Relaxed structures from a DFT study of the reaction Mg* + TaF5(g) → [1 Ta in Mg's place, with 3 F adsorbed]* + MgF2(g) at a top Mg atom (originally bonded to 5 O) on bare MgO(100)

They can include metastable forms and reference structures, such as a clean host or a free molecule. Learned potentials proposed many of the starting structures, and made any amorphous part.

A slab (F3Mg47O48Ta), relaxed in r2SCAN+rVV10 with the first 32 atoms held:
99
Lattice="11.8655 0 0 0 11.8655 0 0 0 25" pbc="T T F"
O 1.464 1.476 6
O 4.431 1.476 6
O 7.397 1.476 6
O 10.364 1.476 6
Mg 2.948 2.96 6.04
Mg 5.915 2.96 6.04
Mg 8.881 2.96 6.04
Mg 11.847 2.96 6.04
O 1.464 4.442 6
O 4.431 4.442 6
O 7.397 4.442 6
O 10.364 4.442 6
Mg 2.948 5.926 6.04
Mg 5.915 5.926 6.04
Mg 8.881 5.926 6.04
Mg 11.847 5.926 6.04
O 1.464 7.408 6
O 4.431 7.408 6
O 7.397 7.408 6
O 10.364 7.408 6
Mg 2.948 8.892 6.04
Mg 5.915 8.892 6.04
Mg 8.881 8.892 6.04
Mg 11.847 8.892 6.04
O 1.464 10.375 6
O 4.431 10.375 6
O 7.397 10.375 6
O 10.364 10.375 6
Mg 2.948 11.859 6.04
Mg 5.915 11.859 6.04
Mg 8.881 11.859 6.04
Mg 11.847 11.859 6.04
O 2.964 2.959 8.042
Mg 4.383 1.494 8.102
Mg 7.384 1.476 8.12
Mg 10.375 1.483 8.133
O 8.85 2.959 8.124
Mg 4.383 4.425 8.102
Mg 7.384 4.443 8.12
Mg 10.375 4.435 8.133
O 2.966 5.931 8.125
O 5.929 5.939 8.1
O 8.87 5.923 8.129
O 11.844 5.925 8.129
Mg 1.462 7.401 8.115
Mg 4.431 7.411 8.103
Mg 7.412 7.415 8.097
Mg 10.378 7.405 8.117
O 2.957 8.892 8.113
O 5.925 8.892 8.121
O 8.886 8.892 8.117
O 11.848 8.892 8.113
Mg 1.462 10.383 8.114
Mg 4.431 10.373 8.103
Mg 7.412 10.369 8.097
Mg 10.378 10.378 8.116
O 5.929 11.845 8.1
O 2.966 11.853 8.125
O 8.87 11.861 8.129
O 11.844 11.858 8.128
Mg 1.49 1.53 8.184
O 11.829 2.959 8.169
Mg 1.49 4.388 8.185
O 5.881 2.959 8.267
O 1.487 1.385 10.246
O 4.616 1.4 10.166
O 7.291 1.549 10.212
O 10.287 1.459 10.24
Mg 8.846 2.96 10.208
O 7.292 4.371 10.212
O 1.487 4.534 10.246
O 4.617 4.518 10.166
O 10.288 4.459 10.24
Mg 11.856 5.931 10.218
Mg 2.931 5.956 10.182
Mg 5.958 6.022 10.151
Mg 8.913 5.953 10.2
O 1.474 7.43 10.226
O 4.444 7.411 10.23
O 7.42 7.409 10.235
O 10.372 7.415 10.236
Mg 2.945 8.892 10.192
Mg 5.917 8.892 10.195
Mg 8.907 8.891 10.197
Mg 11.863 8.892 10.198
O 1.474 10.354 10.226
O 4.444 10.373 10.231
O 7.421 10.376 10.235
O 10.372 10.368 10.236
Mg 2.931 11.829 10.182
Mg 5.958 11.762 10.151
Mg 8.915 11.83 10.199
Mg 11.857 11.852 10.218
Mg 11.688 2.958 10.411
Ta 5.685 2.959 10.574
Mg 2.257 2.96 11.222
F 3.999 2.959 11.987
F 0.597 2.959 12.203
F 6.441 2.96 12.305

A slab (F3Mg47O48Ta), relaxed in r2SCAN+rVV10 with the first 32 atoms held:
99
Lattice="11.8655 0 0 0 11.8655 0 0 0 25" pbc="T T F"
O 1.464 1.476 6
O 4.431 1.476 6
O 7.397 1.476 6
O 10.364 1.476 6
Mg 2.948 2.96 6.04
Mg 5.915 2.96 6.04
Mg 8.881 2.96 6.04
Mg 11.847 2.96 6.04
O 1.464 4.442 6
O 4.431 4.442 6
O 7.397 4.442 6
O 10.364 4.442 6
Mg 2.948 5.926 6.04
Mg 5.915 5.926 6.04
Mg 8.881 5.926 6.04
Mg 11.847 5.926 6.04
O 1.464 7.408 6
O 4.431 7.408 6
O 7.397 7.408 6
O 10.364 7.408 6
Mg 2.948 8.892 6.04
Mg 5.915 8.892 6.04
Mg 8.881 8.892 6.04
Mg 11.847 8.892 6.04
O 1.464 10.375 6
O 4.431 10.375 6
O 7.397 10.375 6
O 10.364 10.375 6
Mg 2.948 11.859 6.04
Mg 5.915 11.859 6.04
Mg 8.881 11.859 6.04
Mg 11.847 11.859 6.04
O 8.87 0.007 8.142
Mg 1.477 1.486 8.128
Mg 4.45 1.495 8.075
Mg 7.355 1.501 8.113
Mg 10.357 1.479 8.117
O 2.938 2.968 8.131
O 5.912 2.957 8.075
O 8.886 2.966 8.117
O 11.843 2.961 8.134
Mg 1.481 4.432 8.13
Mg 4.456 4.4 8.113
Mg 7.362 4.407 8.123
Mg 10.363 4.446 8.112
O 2.962 5.914 8.142
O 5.922 5.931 8.116
O 8.873 5.918 8.137
O 11.85 5.925 8.125
Mg 1.466 7.409 8.119
Mg 4.434 7.402 8.117
Mg 7.401 7.408 8.112
Mg 10.366 7.411 8.121
O 2.951 8.887 8.123
O 5.917 8.888 8.134
O 8.88 8.895 8.125
O 11.847 8.891 8.118
Mg 1.465 10.376 8.116
Mg 4.442 10.388 8.129
Mg 7.387 10.391 8.13
Mg 10.364 10.376 8.119
O 5.924 11.849 8.131
O 2.946 11.856 8.121
O 11.842 11.862 8.123
O 4.476 1.521 10.047
O 1.457 1.462 10.248
O 10.332 1.477 10.245
O 7.323 1.648 10.184
Mg 8.898 2.989 10.181
Mg 11.837 2.958 10.209
O 4.604 4.368 10.184
O 7.306 4.351 10.23
O 10.349 4.453 10.242
Mg 5.944 5.944 10.181
Mg 8.899 5.944 10.207
Mg 11.849 5.932 10.207
Mg 2.926 5.951 10.207
O 1.464 7.414 10.238
O 4.433 7.376 10.245
O 7.408 7.395 10.241
O 10.368 7.413 10.24
Mg 2.944 8.893 10.205
Mg 5.913 8.882 10.209
Mg 8.887 8.894 10.207
Mg 11.85 8.895 10.203
O 1.461 10.372 10.231
O 4.418 10.367 10.248
O 10.369 10.375 10.237
Mg 2.932 11.842 10.193
Mg 8.906 11.836 10.206
Mg 11.849 11.855 10.204
O 1.479 4.456 10.257
O 7.411 10.39 10.256
Mg 2.888 2.945 10.366
Mg 5.9 11.799 10.365
Ta 5.784 2.829 10.864
F 5.848 1.05 12.022
F 4.004 2.892 12.022
F 6.433 3.477 12.51

A slab (F3Mg47O48Ta), relaxed in r2SCAN+rVV10 with the first 32 atoms held:
99
Lattice="11.8655 0 0 0 11.8655 0 0 0 25" pbc="T T F"
O 1.464 1.476 6
O 4.431 1.476 6
O 7.397 1.476 6
O 10.364 1.476 6
Mg 2.948 2.96 6.04
Mg 5.915 2.96 6.04
Mg 8.881 2.96 6.04
Mg 11.847 2.96 6.04
O 1.464 4.442 6
O 4.431 4.442 6
O 7.397 4.442 6
O 10.364 4.442 6
Mg 2.948 5.926 6.04
Mg 5.915 5.926 6.04
Mg 8.881 5.926 6.04
Mg 11.847 5.926 6.04
O 1.464 7.408 6
O 4.431 7.408 6
O 7.397 7.408 6
O 10.364 7.408 6
Mg 2.948 8.892 6.04
Mg 5.915 8.892 6.04
Mg 8.881 8.892 6.04
Mg 11.847 8.892 6.04
O 1.464 10.375 6
O 4.431 10.375 6
O 7.397 10.375 6
O 10.364 10.375 6
Mg 2.948 11.859 6.04
Mg 5.915 11.859 6.04
Mg 8.881 11.859 6.04
Mg 11.847 11.859 6.04
O 2.956 0.012 8.126
O 5.92 0.005 8.122
Mg 1.47 1.478 8.105
Mg 4.445 1.497 8.114
Mg 7.405 1.481 8.101
Mg 10.383 1.461 8.093
O 8.913 2.934 8.089
O 2.952 2.961 8.115
O 11.857 2.955 8.123
Mg 10.367 4.447 8.109
Mg 1.479 4.466 8.128
Mg 4.452 4.487 8.12
Mg 7.374 4.464 8.098
O 5.91 5.909 8.057
O 8.862 5.915 8.144
O 11.835 5.926 8.12
Mg 1.469 7.41 8.131
Mg 10.345 7.408 8.124
O 2.933 8.912 8.113
O 5.922 8.909 8.121
O 8.861 8.879 8.142
O 11.833 8.894 8.119
Mg 1.46 10.37 8.112
Mg 4.427 10.375 8.112
Mg 7.398 10.366 8.112
Mg 10.36 10.359 8.121
O 8.881 11.857 8.127
O 11.85 11.856 8.118
O 5.939 2.956 8.22
O 2.945 5.924 8.161
Mg 4.445 7.379 8.154
Mg 7.336 7.363 8.17
Mg 9.013 2.914 10.131
O 7.495 4.214 10.123
O 10.378 1.448 10.232
O 1.49 1.474 10.237
O 7.366 1.532 10.191
O 4.521 1.573 10.197
Mg 0.004 2.966 10.199
Mg 2.891 2.968 10.171
O 4.517 4.258 10.154
O 1.461 4.442 10.236
O 10.365 4.432 10.232
Mg 8.837 5.928 10.218
Mg 11.811 5.932 10.199
O 1.405 7.442 10.235
O 10.329 7.399 10.24
O 4.404 7.546 10.176
Mg 2.928 8.924 10.197
Mg 5.902 8.918 10.183
Mg 8.859 8.871 10.231
Mg 11.825 8.89 10.205
O 1.456 10.39 10.232
O 4.424 10.444 10.233
O 7.399 10.401 10.241
O 10.361 10.367 10.243
Mg 2.929 11.848 10.192
Mg 5.917 11.838 10.204
Mg 8.91 11.815 10.192
Mg 11.856 11.846 10.199
Mg 2.83 6.017 10.418
O 7.343 7.38 10.363
Ta 5.985 3.069 10.614
Mg 5.502 6.116 11.028
F 6.119 4.563 12.059
F 3.791 5.939 12.069
F 5.947 2.16 12.289

A slab (F3Mg47O48Ta), relaxed in r2SCAN+rVV10 with the first 32 atoms held:
99
Lattice="11.8655 0 0 0 11.8655 0 0 0 25" pbc="T T F"
O 1.464 1.476 6
O 4.431 1.476 6
O 7.397 1.476 6
O 10.364 1.476 6
Mg 2.948 2.96 6.04
Mg 5.915 2.96 6.04
Mg 8.881 2.96 6.04
Mg 11.847 2.96 6.04
O 1.464 4.442 6
O 4.431 4.442 6
O 7.397 4.442 6
O 10.364 4.442 6
Mg 2.948 5.926 6.04
Mg 5.915 5.926 6.04
Mg 8.881 5.926 6.04
Mg 11.847 5.926 6.04
O 1.464 7.408 6
O 4.431 7.408 6
O 7.397 7.408 6
O 10.364 7.408 6
Mg 2.948 8.892 6.04
Mg 5.915 8.892 6.04
Mg 8.881 8.892 6.04
Mg 11.847 8.892 6.04
O 1.464 10.375 6
O 4.431 10.375 6
O 7.397 10.375 6
O 10.364 10.375 6
Mg 2.948 11.859 6.04
Mg 5.915 11.859 6.04
Mg 8.881 11.859 6.04
Mg 11.847 11.859 6.04
O 2.948 0.006 8.116
Mg 1.465 1.481 8.103
Mg 4.442 1.477 8.083
Mg 7.4 1.472 8.075
Mg 10.375 1.475 8.104
O 2.938 2.965 8.101
O 8.901 2.968 8.103
O 11.851 2.967 8.129
Mg 4.449 4.449 8.118
Mg 7.36 4.441 8.138
Mg 1.485 4.475 8.13
Mg 10.369 4.455 8.107
O 2.955 5.916 8.149
O 5.907 5.905 8.13
O 8.862 5.913 8.149
O 11.843 5.931 8.128
Mg 1.483 7.404 8.14
Mg 4.426 7.392 8.124
Mg 10.357 7.414 8.125
O 2.931 8.915 8.102
O 5.929 8.906 8.113
O 8.87 8.884 8.136
O 11.84 8.892 8.122
Mg 1.46 10.372 8.107
Mg 4.437 10.381 8.12
Mg 7.39 10.375 8.122
Mg 10.363 10.364 8.117
O 5.92 11.861 8.139
O 8.885 11.86 8.121
O 11.846 11.863 8.116
O 5.94 2.924 8.165
Mg 7.358 7.379 8.152
O 4.43 1.559 10.12
O 7.436 1.579 10.105
Mg 8.978 2.965 10.146
O 4.586 4.168 10.138
O 4.413 7.531 10.113
O 1.477 1.481 10.23
O 10.368 1.472 10.234
Mg 2.88 2.98 10.15
Mg 11.862 2.97 10.205
O 10.355 4.454 10.24
Mg 8.873 5.95 10.216
Mg 11.845 5.943 10.208
O 10.349 7.411 10.244
Mg 2.943 8.923 10.185
Mg 5.897 8.891 10.184
Mg 8.871 8.883 10.22
Mg 11.842 8.899 10.208
O 1.455 10.392 10.224
O 4.412 10.417 10.239
O 10.366 10.377 10.236
Mg 2.919 11.844 10.181
Mg 8.916 11.829 10.185
Mg 11.852 11.857 10.195
O 7.344 4.279 10.255
O 1.48 4.459 10.259
O 1.439 7.439 10.265
O 7.366 7.368 10.303
O 7.41 10.385 10.251
Mg 5.909 11.768 10.361
Mg 2.926 6.037 10.486
Ta 5.933 2.819 10.637
Mg 5.703 6 10.557
F 5.937 1.134 11.946
F 4.188 5.853 11.96
F 5.963 3.553 12.367
